First-principles data

Task: estimate the PBEsol result for hexagonal CuNiSiSr (space group P6_3mc, No. 186) (+1.6% uniaxial strain along [11-20], other dimensions held).
Answer: density of states within about 0.2 eV of the Fermi energy 0.457 states/eV per atom, ΔE vs. the undeformed cell 2.483 meV atom⁻¹ and uniaxial stress (tension positive) 2.769 GPa

Task: estimate the rVV10 result for monoclinic B2Ge2H12N2 (space group P2_1/c, No. 14).
Answer: electron effective mass 0.81 m0

Task: estimate the HSE06 result for orthorhombic Cu3MnNiPd4 (space group Fmm2, No. 42) (at 4 GPa).
Answer: net magnetization 0.62 μB/atom

Task: estimate the PBEsol result for orthorhombic MnW5 (space group Cmmm, No. 65) (remark: without LO-TO splitting).
Answer: highest-frequency Γ mode without LO–TO splitting 229 cm⁻¹

Q: What does HSE06 give for monoclinic CaSe6Zn5 (space group C2/m, No. 12)?
A: The calculated bandgap energy is 1.42 eV.

Task: estimate the PBEsol result for CoPdNi4 (space group C2/m) (+1.5% uniaxial strain along [100]).
Answer: lattice parameter a 10.95 Å, cell length b 2.519 Å, c-axis lattice parameter 5.026 Å, mass density 9.855 g/cm3, avg. NN distance rNN 2.456 Å and minimum first-shell coordination distance d_min of Pd 2.513 Å

Task: estimate the PBEsol result for rhombohedral In2Mg3Pt2 (space group R-3m, No. 166).
Answer: frequency of the lowest Γ-point optical mode (negative values denote imaginary frequencies) 53.97 cm⁻¹

Task: estimate the LDA result for trigonal C6Nb2Si3W (space group P3m1, No. 156) (+2.25% shear strain between [11-20] and [0001]).
Answer: density of states within about 0.4 eV of the Fermi energy 0.393 states/eV per atom

Task: estimate the OFR2 result for Al4GaN5 (space group I-4m2).
Answer: volume per atom 10.7 Å3/atom

Task: estimate the PBEsol result for cubic molybdenum diphosphide (MoP2) (space group Pa-3, No. 205).
Answer: formation energy 0.22 eV per atom

Q: What does GLLB-SC give for CsBe4As3 (space group P4/mmm) (-1.5% uniaxial strain along [001])?
A: The electron effective mass is 0.37 m0.

Task: estimate the MACE-MPA-0 (machine-learned potential) result for HT-GePtTi (space group Pnma, No. 62).
Answer: volume per atom 15.8 Å3/atom

Q: What does r2SCAN give for trigonal ordered Cd0.625Hg0.375S (space group P3m1, No. 156) (P3m1 order with 25% unlike pairs)?
A: The volume per atom is 25.7 Å3/atom.

Q: What does MACE-MPA-0 (machine-learned potential) give for VCu3 (space group P63/mmc) (remark: not the ground state)?
A: The formation energy is 0.17 eV per atom.

Q: What does SevenNet-0 (machine-learned potential) give for rhombohedral AsInMgSe (space group R3m, No. 160) (remark: without LO-TO splitting)?
A: The highest-frequency Γ mode without LO–TO splitting is 248 cm⁻¹.

Q: What does LDA give for tetragonal ordered Mg0.5Cd0.5Se (space group P4/mmm, No. 123)?
A: The density of states within about 0.2 eV of the Fermi energy is 0.171 states/eV per atom and the average vF is 3.574 10⁵ m/s.